## gas-phase dissociation GeCl(NMe2) → GeCl + NMe2
ωB97M-V//ωB97X-D3(BJ) results
remark: not checked against measurements
bond strength (BDE, 0 K): 3.28 eV

## Sb-doped Si3Ge (P-4m2, 6.25% of Ge sites substituted, 7.5×10²⁰ cm⁻³), chemically ordered alloy, periodic neutral impurities, r2SCAN lattice of the undoped host, spin-orbit coupling neglected
LAK on r²SCAN geometries results
remark: not checked against measurements
energy of the conduction valley at 0.33 of the way from Γ to Z relative to the band edge (undoped host): 0.156 eV
change on doping in the energy of the conduction valley at 0.33 of the way from Γ to Z relative to the band edge: 0.053 eV

## amorphous In-Ga mixed oxide with a molar In-to-Ga ratio of 1:5, Ga atom (bonded to 4 O; 2.48 Å from the defect) at interstitial H (charge +1; as a hydroxyl; nearest metals Ga at 2.4 Å, Ga at 2.5 Å, In at 2.5 Å, Ga at 2.8 Å and Ga at 2.9 Å)
HSE06 on r²SCAN geometries results
remark: such values missed their lab check; a learned potential made the glass
gallium-71 quadrupolar coupling C_Q: -13.8 MHz

## an isolated pair of neutral Li and Be atoms, lowest electronic state found, relative to the separate atoms
scalar-relativistic r²SCAN results
remark: not checked against measurements
pair interaction energy at an interatomic distance of 0.25 Å: 261.2 eV
pair interaction energy at an interatomic distance of 0.3 Å: 185.2 eV
pair interaction energy at an interatomic distance of 0.35 Å: 134.0 eV
pair interaction energy at an interatomic distance of 0.4 Å: 98.50 eV
pair interaction energy at an interatomic distance of 0.45 Å: 73.45 eV
pair interaction energy at an interatomic distance of 0.5 Å: 55.59 eV

## freestanding (100)-oriented film of rocksalt AlN (Fm-3m, 9 cation layers thick), pristine surface
r²SCAN+rVV10 results
remark: not checked against measurements
longitudinal surface stress along the 2.85 Å edge of the surface cell (negative if compressive): 6.25 N/m
surface stress f_⊥ (perpendicular to the 2.85 Å cell edge, positive for tension): 6.24 N/m
unsigned shear surface stress along the cell's 2.85 Å side: 0.00 N/m

## threefold-coordinated Si with back bonds to one Ge, one O and one Si near the interface of HfO2/SiO2 on Si-strained Si0.75Ge0.25(001), 0.6 Å into the Si0.75Ge0.25 from interface 1, the upper (001) face of Si0.75Ge0.25 against SiO2, total charge 0, reaction: Si• + HCl → Si-Cl + H
LC-ωPBE results
remark: one path at one site in one model; the released atom ends up bonded, not free; an end point may not be fully relaxed; not checked against measurements
reaction energy from isolated reactants to isolated products: 0.60 eV

## gaseous c-C4F7, name: heptafluorocyclobutyl radical
ωB97M-V//ωB97X-D3(BJ) results
positive-ion energy change on relaxing from the neutral's geometry: -0.59 eV
anion relaxation energy (E_relaxed − E_neutral geometry): -0.82 eV

## α-cristobalite SiO2(101) with 4.9 single Si-OH groups per nm², reaction O-Si(nPr)(OMe)2* + H2O → O-Si(nPr)(OH)(OMe)* + MeOH (co-reactant's ligand exchange; following O-H* + Si(nPr)(OMe)3 → O-Si(nPr)(OMe)2* + MeOH; the grafted Si is bonded to one O of the surface), surface supercell of 1.63 nm²
RPBE//r²SCAN+rVV10 results
remark: r2SCAN+rVV10 missed its lab check on barriers; a higher saddle may lie on the way
activation barrier relative to the adsorbed state: 1.59 eV
transition state energy with respect to the isolated reactants: 1.26 eV
reverse barrier height with respect to the products in their adsorbed state: 1.38 eV

## substitutional N at the O site in low-density amorphous InGaZnO4 (ρ = 5.53 g/cm³), O site with d(O–Zn) = 1.96 Å and d(O–In) = 2.05, 2.07 Å in the defect-free cell
DFT (r2SCAN) results
remark: a learned potential made the glass; not checked against measurements, and a related check on crystals missed; the RPA puts such levels lower in energy; one site in one model; includes a lasting rearrangement of the glass
(+/-) CTL below the CBM: 0.86 eV

## the transition state of the gas-phase ligand exchange Ni(acac)2 + AlH3 → NiH(acac) + AlH2(acac), triplet path, step 2 of 2; acac: acetylacetonate
ωB97X-D3(BJ) results
excess of spin-up over spin-down electrons on the first reactant's atoms: 1.81

## gas-phase reaction Co(MeCp)2 + H2 → Co(MeCp)H + MeCpH
transition-state theory on PBE0-D3(BJ) results
remark: not checked against measurements; the saddle lies below the separated products; a ground state's spin is unsure; the products need a change of spin; oxidative addition wasn't searched
lg(k′/s⁻¹) at 200 °C and 100 Pa coreactant partial pressure, pseudo-first-order: -10.3
lg(k′/s⁻¹) at 300 °C and 100 Pa coreactant partial pressure, pseudo-first-order: -7.8
lg(k′/s⁻¹) at 400 °C and 100 Pa coreactant partial pressure, pseudo-first-order: -6.1

## HfZrO4 (P-1), Cu on Zr's site, an ordered alloy
G0W0@r²SCAN + r²SCAN relaxation energies results
remark: less sure for a partly filled d or f shell; the carriers may be the host's own; a charge may not be stable; the host's gap may be too narrow; not converged with the cell's size; not checked against measurements
(3+/2+) CTL above the VBM: 0.26 eV

## SiO2 on (110) silicon, Si dangling bond (backed by three Si, a centre of the Pb family) (charge +1; 1.0 Å into the Si from the interface; nearest its centre are Si at 0.0 Å, Si at 2.3 Å and Si at 2.3 Å) in a stack
PBEsol on HSE06 geometries results
remark: atoms' shifts narrowly missed their lab check; one small model of the interface
initial-state contribution to the defect-induced Si 2p binding-energy shift of an atom 4.0 Å from the defect's center: 0.39 eV
initial-state contribution to the defect-induced Si 2p binding-energy shift of an atom 4.1 Å from the defect's center: 0.35 eV

## amorphous InGaZnO_x (In/Ga/Zn molar ratio 3/1/1), In atom (neighbours O at 2.02, 2.05, 2.09 and 2.14 Å; nearest metal In at 3.14 Å; 2.15 Å from the defect) at an O vacancy (charge +1; the missing O was bonded to 4 In; nearest metals In at 2.2 Å, In at 2.2 Å, In at 2.3 Å, In at 2.3 Å and Ga at 3.8 Å)
LAK on r²SCAN geometries results
remark: a learned potential made the glass; it may ionize in a larger cell; this form is never the stable one in HSE06
spin-up minus spin-down s-electron count in the atomic PAW sphere: 0.002 electrons
spin-up minus spin-down p occupancy of the atom's PAW sphere: 0.000 electrons
d-orbital spin population in the atom's PAW sphere: 0.003 electrons

## amorphous InGaZnO_x (In/Ga/Zn molar ratio 1/1/2), O atom (neighbours Ga at 1.86 Å (which has 4 O), Zn at 1.93 Å (4 O), Zn at 1.98 Å (4 O), Zn at 2.27 Å (4 O); 2.73 Å from the defect) at an O vacancy (charge 0; the missing O was bonded to 1 Ga and 2 Zn; nearest metals Ga at 1.5 Å, Zn at 1.6 Å, Zn at 1.7 Å, Zn at 3.2 Å and Ga at 3.3 Å), broadening width 1 eV, energies corrected to reproduce the experimental peak in ZnO
r²SCAN with half a core hole results
remark: not checked against measurements; a learned potential made the glass
maximum cross-section σ_max of the 1st of 4 O K-edge absorption peaks: 1.20 Mb
σ_peak (O K-edge, 2nd of 4 peaks): 1.15 Mb
oxygen K-edge X-ray absorption cross section at peak 3 of 4: 0.43 Mb
O K-edge NEXAFS peak height (absolute cross section, 4th of 4 peaks): 0.41 Mb

## the reaction Co(iPr-amd)2(g) + Al(CH3)3(g) → CoAl(s) + 2 CH3CN(g) + 13/2 C2H4(g) + 2 HCN(g) + 9/2 H2(g), iPr-amd: N,N'-diisopropylacetamidinate
rev-vdW-DF2 results
remark: this method missed its lab check, putting depositions too far uphill
electronic contribution to the reaction energy: 10.05 eV
ΔG at 200 °C with each gas at 1 bar: -0.65 eV
ΔG at 300 °C with each gas at 1 bar: -2.54 eV
ΔG at 400 °C with each gas at 1 bar: -4.42 eV

## wurtzite CdSe (P63mc), Zr on Cd's site
hybrid DFT (HSE06) results
nearest-neighbor Zr-Se distance (charge state +2): 2.55 Å
distance of the Zr atom from the lattice site, charge +2: 0.03 Å

## otherwise hydrogen-saturated 2×1 silicon (001) surface, band of the umbrella of CH3 bonded to Si (one mode per cell) at the reacting site after the step SiH3CH3(g) → SiH2CH3* + H* (at the two atoms of one dimer (bare Ge and bare Ge)), simulation cell of 2.4 nm²
r²SCAN+rVV10 results
remark: not checked against measurements; this method's intensities are noisy on Si and Ge, and weak ones by twofold or more; the product may have lower forms
IR intensity per cell with the field normal to the surface: 0.0 km/mol

## Ru(C2H5)(CO)/Ru(0001) adsorption system
rev-vdW-DF2 results
remark: this method missed its lab check; some starts fell apart, so it may be short-lived
ΔE_form (ref. Ru(s), CH4(g), H2O(g), H2(g)): 2.80 eV

## m-phase HfO2(010) film between TiN(001) contacts with 7.5 added oxygen atoms per square nanometer, O atom (bonded to 3 Hf at 2.04 to 2.11 Å; 2.5 Å from the defect's centre; 4.0 Å into the monoclinic HfO2(010) from the electrode's outer plane) at F on O's site (1.6 Å into the monoclinic HfO2(010) from the electrode's outer plane) in a stack
PBEsol ΔSCF on r²SCAN geometries results
remark: atoms' shifts narrowly missed their lab check; one small model of the interface; the oxide's binding energies are probably too high
O 1s core-level binding energy referenced to E_F and calibrated against one experimental peak: 530.75 eV

## amorphous InGaZnO_x (In/Ga/Zn molar ratio 2/2/1), Ga atom (bonded to 4 O; 2.59 Å from the defect) at interstitial H (charge +1; as a hydroxyl; nearest metals Ga at 2.3 Å, Ga at 2.4 Å, Ga at 2.6 Å, Zn at 2.7 Å and In at 2.7 Å)
DFT (r2SCAN) results
remark: not checked against measurements; a learned potential made the glass; without the cell's charged background, about 0.2 eV higher per unit of positive charge; with the core hole its sign may differ
initial-state Ga 1s core-level shift (CLS) from the mean Ga binding energy in the defect-free film: 0.14 eV
Ga 1s binding energy shift in the initial-state approximation, relative to the same atom without the defect: 0.16 eV

## B1-phase AlN with Sc occupying 25% of cation sites, zero pressure, one Al36Sc12N48 SQS
HSE06 on r²SCAN+rVV10 geometries results
remark: the same calculation in r2SCAN+rVV10 missed its lab check
energy above the wurtzite phase: 171.3 meV per formula unit

## gas-phase dissociation BCl(OiPr)⁺ → BCl + OiPr⁺ (rearranged)
ωB97M-V//ωB97X-D3(BJ) results
remark: not checked against measurements
reaction energy for dissociation at 0 K: 3.53 eV

## surface reaction CHOH_ads → CH_ads + OH_ads over Ir(111)
RPBE//rev-vdW-DF2 results
activation energy from the adsorbed reactant: 0.78 eV

## non-crystalline Ta2O5 with 4.7 surface OH groups per square nanometer, HfCl4 adsorbed on a full inhibitor layer of aniline (bound by aniline + OH* → C6H6N* + H2O; 3.9 per nm²), less one molecule per cell,, supercell area 1.27 nm², p_gas = 10 Pa
transition-state theory on HSE06-D3(BJ)//r²SCAN+rVV10 results
remark: not checked against measurements; one patch of a glass that a learned potential made; the slab has a lower form; with estimated vibrations
log10 θ_eq of the intact molecule at 250 °C, neglecting reactions: -1.6

## Ge(OH)3-GeH3 dissolved in water, bond at the dash intact, prior to any attack
ωB97M-V/SMD//B3LYP-D4 results
Ge-Ge Wiberg bond order (bond to the leaving group): 0.90
intrinsic atomic orbital partial charge on the central germanium atom: 1.37 e
IAO charge on the leaving Ge: 0.26 e
HOMO energy level (E_HOMO): -9.989 eV
LUMO energy (may be a diffuse state): 0.733 eV

## m-hafnia, Ru(Hf) defect, charge +1, spin 3/2, about C1 symmetry, nucleus: O with 1 Ru at 2.06 Å and 3 Hf at 2.18 to 2.31 Å, 2.06 Å from the atom with the most spin
hybrid DFT (HSE06) results
smallest-magnitude principal value of the ¹⁷O hyperfine tensor: 0.95 MHz
¹⁷O HFC principal value A_ii (second largest in magnitude): -5.33 MHz
principal component of A(¹⁷O) with the largest absolute value: -9.20 MHz
core contribution to the ¹⁷O Fermi contact term: 2.99 MHz

## w-GaN:Y with Y at 8.33% of cation sites, (0001) film with ε_xx = ε_yy = -3% in the film plane, one Ga44Y4N48 SQS supercell, all dipoles reversed together via the layered hexagonal structure
DFT (r2SCAN) results
spontaneous polarization P_s (half the switched charge along c): 140.0 μC/cm2

## Ruddlesden-Popper Sr4Ti3O10 with 4 Ca for Sr in 2 formula units, lowest arrangement found, stress-free, space group Aea2, the ideal Ruddlesden-Popper cell's axes a ≤ b
DFT (PBEsol) results
remark: not checked against measurements; the Ruddlesden-Popper cell can't hold tilts that may lower it; includes local shifts around the defects
mean polar off-centring of titanium along the a axis: 0.053 Å
mean Ti polar displacement along the b axis: 0.053 Å
mean Ti polar displacement ⟨u_c⟩: 0.000 Å

## defect complex V_O + 2 H near the heterointerface of an amorphous Al2O3 film on amorphous InGaZnO4, z = 0.7 Å into amorphous InGaZnO4, with z = 0 at interface 2
TASK results
remark: one site in one model; the glass itself may hold the carrier; the passivant doesn't stay bonded at the defect; an unsure charge correction; its depth differs with its charge; the same calculation in HSE06 missed its lab check
(+4/+2) charge transition level above the VBM of amorphous InGaZnO4: 1.83 eV

## amorphous Ga-Zn oxide (Ga:Zn = 1:5), O atom (bonded to 1 Ga and 3 Zn; 3.43 Å from the defect) at interstitial H (charge +1; as a hydroxyl; nearest metals Ga at 2.3 Å, Zn at 2.6 Å, Ga at 2.7 Å, Zn at 2.9 Å and Zn at 3.1 Å)
DFT (r2SCAN) results
remark: such values missed their lab check; a learned potential made the glass
¹⁷O QCC (C_Q): -2.53 MHz
EFG asymmetry parameter η: 0.42

## amorphous InGaZnO_x (In/Ga/Zn molar ratio 2/1/1), In atom (bonded to 5 O; 3.30 Å from the defect) at interstitial H (charge -1; as H on metal; nearest metals Zn at 1.7 Å, Zn at 1.7 Å, In at 2.5 Å, Ga at 3.0 Å and Zn at 3.2 Å)
DFT (r2SCAN) results
remark: such values missed their lab check, which had only other elements; a learned potential made the glass; usually not the lowest form at this charge
¹¹⁵In quadrupole coupling C_Q (eQV_zz/h): 279 MHz
EFG asymmetry parameter η: 0.77